Within DFT (r2SCAN), tetragonal Li$_2$NiZnSb$_2$ (I$\bar{4}$2d, No. 122) is found to have a net magnetic moment of 0.00 μB per atom.
Within DFT (r2SCAN), CsCu2PaSe4 (C2/m) is found to have a net magnetic moment of 0.00 μB per atom.
Within DFT (r2SCAN), Sr4ZrIr2O9 (P321) is found to have a net magnetic moment of 0.00 μB per atom.
Within hybrid DFT (HSE06), rhombohedral La$_8$YGa$_7$O$_{24}$ (R$\bar{3}$, No. 148) is found to have a net magnetic moment of 0.00 μB per atom.
trigonal YInAs$_2$ (P3m1, No. 156) was studied in DFT (r2SCAN), where its net magnetic moment equals 0.00 μB per atom.
Within DFT (r2SCAN), rhombohedral LiCa$_3$NiO$_6$ (R$\bar{3}$c, No. 167) (remark: the magnetic order is undecided) is found to have a net magnetic moment of 0.09 μB per atom.
orthorhombic ordered LiTa$_{0.5}$Nb$_{0.5}$O$_2$ (Pmma, No. 51) was studied in r²SCAN+rVV10, where its net magnetic moment equals 0.00 μB per atom.
LaPt12 (I4/mmm) was studied in DFT (r2SCAN), where its net magnetic moment equals 0.00 μB per atom.
Within DFT (r2SCAN), tetragonal TiNbAl$_2$ (I4/mmm, No. 139) is found to have a net magnetic moment of 0.00 μB per atom.
Within DFT (r2SCAN), monoclinic HoCd$_2$NbO$_6$ (P2$_1$, No. 4) (remark: 4f moments left out) is found to have a net magnetic moment of 0.00 μB per atom.
cubic ordered CdTe$_{0.25}$Se$_{0.75}$ (P$\bar{4}$3m, No. 215) was studied in HSE06+D3, where its net magnetic moment equals 0.00 μB per atom.
Sn₈Ga₃₁TcSb₁₆Te₇I (Cm, no. 8) was studied in r²SCAN+rVV10 (remark: the magnetic order is undecided), where its net magnetic moment equals 0.02 μB per atom.
Within DFT (r2SCAN), rhombohedral HgZn$_6$Ge$_7$F$_{42}$ (R$\bar{3}$, No. 148) is found to have a net magnetic moment of 0.00 μB per atom.
TcIrAl3 (Cmcm) was studied in DFT (r2SCAN), where its net magnetic moment equals 0.00 μB per atom.
monoclinic Sr$_8$AgIn$_{14}$SbSe$_{16}$S$_{16}$ (Pm, No. 6) was studied in HSEsol, where its net magnetic moment equals 0.00 μB per atom.
Within DFT (r2SCAN), triclinic PbAl$_2$O$_4$ (P1, No. 1) is found to have a net magnetic moment of 0.00 μB per atom.
Within DFT (r2SCAN), tetragonal YCuF$_4$ (I4$_1$/a, No. 88) is found to have a net magnetic moment of 0.00 μB per atom.
trigonal Zn$_{20}$W$_6$ON$_{24}$Te (P3, No. 143) was studied in DFT (r2SCAN), where its net magnetic moment equals 0.00 μB per atom.
Pd5Au2Hg2Sb (Cmmm) was studied in DFT (r2SCAN), where its net magnetic moment equals 0.00 μB per atom.
trigonal Tl$_2$Sc$_5$N$_4$ (P$\bar{3}$m1, No. 164) was studied in DFT (r2SCAN), where its net magnetic moment equals 0.00 μB per atom.
tetragonal CuTcO$_4$ (I4$_1$/a, No. 88) was studied in r²SCAN+U, where its net magnetic moment equals 0.00 μB per atom.
Within DFT (PBEsol), PbHfO3 (Pnma) is found to have a net magnetic moment of 0.00 μB per atom.
Within r²SCAN+rVV10, orthorhombic MgInSbTe (I2$_1$2$_1$2$_1$, No. 24) is found to have a net magnetic moment of 0.00 μB per atom.
Within r²SCAN+U, triclinic Ca$_4$Ni$_{11}$FeO$_{16}$ (P$\bar{1}$, No. 2) is found to have a net magnetic moment of 0.19 μB per atom.